{"compound": "Cs3RuBr7", "space_group": "P4/mbm", "method": "r2SCAN+rVV10", "mean Bader basin volume V_Bader of Cs [Å³]": 39.4, "mean Bader basin volume V_Bader of Ru [Å³]": 13.9, "mean Bader basin volume V_Bader of Br [Å³]": 38.2}
{"compound": "NaLa2C3O9F", "space_group": "No. 187", "method": "r2SCAN", "mean Bader basin volume V_Bader of Na [Å³]": 8.0, "mean Bader basin volume V_Bader of La [Å³]": 17.4, "mean Bader basin volume V_Bader of C [Å³]": 3.2, "mean Bader basin volume V_Bader of O [Å³]": 14.1, "mean Bader basin volume V_Bader of F [Å³]": 14.8}
{"compound": "C4H8Cl4NOP", "space_group": "No. 14", "method": "r2SCAN+rVV10", "mean Bader basin volume V_Bader of C [Å³]": 8.0, "mean Bader basin volume V_Bader of H [Å³]": 6.0, "mean Bader basin volume V_Bader of P [Å³]": 4.5, "mean Bader basin volume V_Bader of O [Å³]": 18.5, "mean Bader basin volume V_Bader of N [Å³]": 11.4, "mean Bader basin volume V_Bader of Cl [Å³]": 29.2}
{"compound": "ordered Hg0.5Zn0.5Te", "space_group": "No. 26", "method": "r2SCAN+rVV10", "mean Bader basin volume V_Bader of Hg [Å³]": 29.1, "mean Bader basin volume V_Bader of Zn [Å³]": 17.1, "mean Bader basin volume V_Bader of Te [Å³]": 39.3}
{"compound": "Ga3V4Nb2C3", "space_group": "No. 15", "method": "r2SCAN", "mean Bader basin volume V_Bader of Nb [Å³]": 13.5, "mean Bader basin volume V_Bader of V [Å³]": 9.4, "mean Bader basin volume V_Bader of Ga [Å³]": 17.9, "mean Bader basin volume V_Bader of C [Å³]": 10.7}
{"compound": "ZnMn2C", "space_group": "No. 194", "method": "r2SCAN", "mean Bader basin volume V_Bader of Mn [Å³]": 10.3, "mean Bader basin volume V_Bader of Zn [Å³]": 15.8, "mean Bader basin volume V_Bader of C [Å³]": 9.4}
{"compound": "double perovskite TaInBa2O6", "method": "r2SCAN", "mean Bader basin volume V_Bader of Ba [Å³]": 22.0, "mean Bader basin volume V_Bader of In [Å³]": 11.1, "mean Bader basin volume V_Bader of Ta [Å³]": 8.8, "mean Bader basin volume V_Bader of O [Å³]": 13.2}
{"compound": "Bi2Ru2O7", "space_group": "Fd-3m", "method": "r2SCAN", "mean Bader basin volume V_Bader of Bi [Å³]": 16.6, "mean Bader basin volume V_Bader of Ru [Å³]": 11.1, "mean Bader basin volume V_Bader of O [Å³]": 11.8}
{"compound": "Ta3MnS6", "space_group": "No. 182", "method": "r2SCAN", "mean Bader basin volume V_Bader of Mn [Å³]": 11.0, "mean Bader basin volume V_Bader of Ta [Å³]": 13.1, "mean Bader basin volume V_Bader of S [Å³]": 22.2}
{"compound": "Cr2MnTeO8", "space_group": "No. 65", "method": "r2SCAN+U", "mean Bader basin volume V_Bader of Mn [Å³]": 6.9, "mean Bader basin volume V_Bader of Cr [Å³]": 7.5, "mean Bader basin volume V_Bader of Te [Å³]": 8.5, "mean Bader basin volume V_Bader of O [Å³]": 11.4}
{"compound": "Al3W2Ti4C3", "space_group": "No. 15", "method": "r2SCAN", "mean Bader basin volume V_Bader of Ti [Å³]": 9.7, "mean Bader basin volume V_Bader of W [Å³]": 18.4, "mean Bader basin volume V_Bader of Al [Å³]": 17.4, "mean Bader basin volume V_Bader of C [Å³]": 11.0}
{"compound": "GaIrFeV", "space_group": "No. 216", "method": "r2SCAN", "mean Bader basin volume V_Bader of V [Å³]": 9.4, "mean Bader basin volume V_Bader of Fe [Å³]": 11.8, "mean Bader basin volume V_Bader of Ir [Å³]": 20.0, "mean Bader basin volume V_Bader of Ga [Å³]": 11.5}